Crystal	Space group	Case	Method	Remark	Result	lab value
ZrGe$_2$ (zirconium digermanide)	P6$_2$22	-	rSCAN	-	formation energy -0.52 eV/atom	-
CeAu2Ga2	I4/mmm	lattice parameters set to CeAu2Si2 values	DFT (LDA)	-	calculated energy band gap 0.00 eV	-
ordered GeTe$_{0.5}$S$_{1.5}$	C2	under uniaxial strain of +1% in the [010] direction, other dimensions fixed	DFT (r2SCAN)	-	electron band mass 0.82 m_0	-
Ti$_4$AlGeC$_2$	P$\bar{6}$m2	-	rVV10	-	atomic volume 13.9 Å³/atom	-
Li$_2$UO$_4$ (lithium monouranate)	Cmmm	-	r2SCAN+D3(BJ)	-	calculated energy band gap 2.16 eV	-
L12 TiNi$_3$	-	-	TPSS	doubtful: it includes the strain energy of another functional's geometry	E − E(P63/mmc) 17.45 meV atom⁻¹	-
BaLaZnNbO$_6$	P1	-	DFT (PBEsol)	-	length of lattice vector a 5.664 Å; lattice parameter b 5.665 Å; length of lattice vector c 5.687 Å; volumetric mass density 6.756 g/cc; average nearest-neighbor distance ⟨d$_{NN}$⟩ 2.099 Å	-
LaAuPb	P6$_3$mc	-	SevenNet-l3i5 (machine-learned potential)	without LO-TO splitting	highest Γ-point phonon frequency 110 cm⁻¹	-
FeCoAl	I4mm	on the lattice of FeCoGa	DFT (PBEsol)	-	density of electronic states g(E) within roughly 0.2 eV on either side of the Fermi level 0.668 states/eV per atom; average Fermi velocity 3.335 10⁵ m/s; electron spin polarization in an energy window around E$_F$ -33.16 %; max. atomic spin moment m$_s$ 2.147 μB; spin-orbit-induced magnetic anisotropy energy (positive for an easy axis) 0.077 meV atom⁻¹; E$_{MCA}$/V (easy axis positive) 1.065 MJ/m³	-
AcCd$_2$BiO$_6$	R3	(0001) in-plane biaxial strain of -2.4%	HSEsol	-	calculated minimum direct energy gap 2.351 eV	-
C$_6$H$_{18}$Si$_2$Se	C2/c	-	HSE06+D3	-	calculated energy band gap 5.43 eV	-
Pb$_5$Ge$_4$Si$_7$	Pm	-	PET-MAD-S 1.6 (machine-learned potential)	-	bulk elastic modulus 55 GPa	-
Hf$_2$S (dihafnium sulfide)	P6$_3$/mmc	+0.75% shear deformation between [0001] and [11$\bar{2}$0]	DFT (PBEsol)	-	density of electronic states g(E) within roughly 0.2 eV on either side of the Fermi level 0.456 states/eV per atom; strain energy 0.351 meV atom⁻¹; shear stress component 0.791 GPa	-
NiAs-type IrSn	P63/mmc	-	DFT (r2SCAN)	-	length of lattice vector a 3.994 Å; length of lattice vector c 5.642 Å; volumetric mass density 13.25 g/cc; average nearest-neighbor distance ⟨d$_{NN}$⟩ 2.703 Å; minimum distance from Ir to its nearest neighbors 2.703 Å; longest Ir–neighbour distance in the first coordination sphere 2.821 Å	a = 3.98, c = 5.56 Å (NiAs type)
TiMnCrO$_6$	P312	-	hybrid DFT (HSE06)	not the ground state	max. atomic spin moment m$_s$ 2.908 μB	-
ordered Cd$_{0.5}$Hg$_{0.5}$S$_{0.25}$Se$_{0.75}$	R3m	-	Stillinger-Weber (force field)	-	softest optical mode frequency at q = 0 (negative if unstable) 37.68 cm⁻¹	-
Y$_2$Co$_6$Al$_3$B	P$\bar{6}$m2	-	DFT (LDA)	-	density of electronic states g(E) within roughly 0.4 eV on either side of the Fermi level 1.065 states/eV per atom; max. atomic spin moment m$_s$ 0.000 μB	-
CaC$_2$ (calcium dicarbide)	I4/mmm	external pressure of 8 GPa	DFT (PBEsol)	-	relative volume variation -10.23 %	-
Y$_4$TiSb$_5$	I4/m	-	DFT (r2SCAN)	-	density of electronic states g(E) within roughly 0.2 eV on either side of the Fermi level 0.469 states/eV per atom	-
Fe$_2$Pd$_5$	C2/c	-2.4% strain applied along the [010] axis	MACE-MPA-0 (machine-learned potential)	-	atomic volume 14.6 Å³/atom	-
2H-YCuO$_2$	P6$_3$/mmc	(0001) in-plane biaxial strain of -1.5%	DFT (r2SCAN)	-	electron band mass 0.73 m_0	-
Mn4NiC2As	P-6m2	-	r2SCAN+rVV10	-	calculated energy band gap 0.00 eV	-
PbCrF$_6$	R$\bar{3}$m	-	r2SCAN+rVV10	-	net magnetization 0.25 μB per atom	-
BaGe$_4$O$_9$ (barium tetragermanate)	P321	(11$\bar{2}$0) in-plane biaxial strain of -0.8%	DFT (r2SCAN)	-	strain perpendicular to the (11$\bar{2}$0) plane 0.688 %	-
Mg$_2$Co$_3$Ga	R$\bar{3}$m	-	hybrid DFT (HSE06)	-	net magnetization 0.97 μB per atom	-
PdTe (palladium monotelluride)	P6$_3$mc	-	rSCAN	-	formation energy -0.14 eV/atom	PdTe (P63/mmc): formation enthalpy = -39 kJ/mol (298 K)
ordered InP$_{0.375}$Sb$_{0.625}$	Cm	Cm-type order, 46% pairs of dissimilar atoms	DFT (PBEsol)	-	calculated energy band gap 0.00 eV	-
Sr$_2$FeAsO$_6$	I4/m	nonmagnetic calculation	DFT (PBEsol)	-	length of lattice vector a 5.344 Å; length of lattice vector c 7.683 Å; volumetric mass density 6.085 g/cc; average nearest-neighbor distance ⟨d$_{NN}$⟩ 2.014 Å	-
C2H3P	Cmc21	at 4.5 GPa	r2SCAN+D3(BJ)	-	atomic volume 10.0 Å³/atom	-
antifluorite Rb2O	Fm-3m	at 1.5 GPa	hybrid DFT (HSE06)	-	calculated energy band gap 2.83 eV	-
ZrCo$_3$B$_2$	P6/mmm	-	DFT (LDA)	-	density of electronic states g(E) within roughly 0.2 eV on either side of the Fermi level 0.554 states/eV per atom	-
D022 VPt$_3$	-	(001) in-plane biaxial strain of -1.2%	MEAM (force field)	-	strain energy 4.952 meV atom⁻¹; ⟨σ$_∥$⟩ (tension positive) -4.535 GPa	-